First-principles data

Al8SbAs7 (space group F-43m), interstitial C, ordered alloy by DFT (r2SCAN) -> Bader charge of the C atom (defect charge +1) -1.78 e, Bader charge of the C atom (defect charge 0) -1.77 e, Bader charge of the C atom (defect charge -1) -2.33 e, Bader charge of the C atom (defect charge -2) -2.42 e